DFT results

TlCuO in I4/m
functional: r²SCAN+U
volume: 20.1 Å³/atom

zinc silicate phase III, (210)-oriented surface
functional: r2SCAN
ionization energy: 7.30 eV

(NO)(CO2)(BF4) in P-1
functional: the Bethe-Salpeter equation for an X-ray absorption spectrum (on r²SCAN's bands)
cross-section at the first peak of the N K edge by the Bethe-Salpeter equation: 16.46 Mb

Sc10TaNb9O40 in C2
functional: r2SCAN
bulk modulus: 203 GPa

In4Se3S2 in C2/m, (100) surface
functional: r²SCAN+rVV10
surface energy: 0.29 J/m2

Ga2MoO6 in P4_2/mnm
functional: phonons at Γ and the response to a field (r²SCAN)
static permittivity, as AMSET was given it: 48.5
polar phonon's effective energy: 65 meV

BaPbS3 in Pnma, (001)-oriented surface
functional: r2SCAN
remark: perhaps lowered by a distortion
surface energy: 0.20 J/m2

potassium ferrite in R-3m, temperature: 300
functional: Boltzmann equation in PET-OMat, on a structure that the potential relaxed and DFT didn't
share of the lattice thermal conductivity that is tunnelling between modes at 300 K by the Boltzmann equation in a learned potential: 3.79 %
share of the heat-carrying phonons' scattering that is by four-phonon collisions at 300 K by the Boltzmann equation in a learned potential: 6.4 %
free path beyond which half of the heat is carried at 300 K by the Boltzmann equation in a learned potential: 15.4 nm
lattice thermal conductivity along a at 300 K by the Boltzmann equation in a learned potential: 7.38 W/(m K)
lattice thermal conductivity along b at 300 K by the Boltzmann equation in a learned potential: 7.38 W/(m K)
lattice thermal conductivity along c at 300 K by the Boltzmann equation in a learned potential: 6.00 W/(m K)

SrBi2Te4 in R-3m
functional: HSE06+D3
energy of formation: -0.70 eV/atom

CaSe2 in Pa-3
functional: r2SCAN
calculated band gap: 2.40 eV

CaHfAs2 in R-3m
functional: r2SCAN
energy of formation: -1.36 eV/atom

AuO in C2/c
functional: Meep, on r²SCAN
wire-grid extinction ratio at 193 nm: 19.5 dB
wire-grid transmittance at 193 nm: 28 %